Computed values

formula & symmetry & functional & log moment slope with log volume & hydrostatic bulk modulus [GPa] \\
\hline
Ca2LaGaN & P4/mmm & DFT (r2SCAN) & 2.83 & 59.1 \\
Fe$_{2}$CoGe (iron cobalt germanide) & #216 & DFT (r2SCAN) & 1.14 & 182 \\
intermetallic Mn$_{5}$Co & #65 & DFT (r2SCAN) & 0.68 & 93.5 \\
intermetallic Ti$_{3}$PdZn$_{2}$ & #47 & DFT (r2SCAN) & 1.01 & 128 \\
intermetallic Ba$_{5}$Zn$_{2}$In & #140 & DFT (r2SCAN) & 0.70 & 17.8 \\
CuCo5S8 & F-43m & DFT (r2SCAN) & 1.62 & 116 \\
V$_{4}$Fe$_{2}$N (vanadium iron nitride) & #227 & DFT (r2SCAN) & 2.46 & 200 \\
MnCoIrSi (manganese cobalt iridium silicide) & #216 & DFT (r2SCAN) & 0.29 & 240 \\
SrCoIrGe2 & I-4m2 & DFT (r2SCAN) & 7.56 & 80.4 \\
Ba9In3N2 & P-3m1 & DFT (r2SCAN) & 1.27 & 21.2 \\
intermetallic SrLaSn$_{2}$ & #26 & DFT (r2SCAN) & 2.42 & 47.1 \\
intermetallic BaCa$_{2}$Ga$_{2}$ & #12 & DFT (r2SCAN) & 0.00 & 26.9 \\
intermetallic Ni$_{4}$Pt$_{7}$ & #2 & DFT (r2SCAN) & 0.65 & 227 \\
intermetallic CrNiRh$_{4}$Ga$_{2}$ & #123 & DFT (r2SCAN) & 0.66 & 216 \\
BaLa2Co & P-3m1 & DFT (r2SCAN) & -0.08 & 20.0 \\
Sr$_{2}$Co$_{3}$RuGe$_{4}$ (strontium cobalt ruthenium germanide) & #115 & DFT (r2SCAN) & 0.80 & 72.9 \\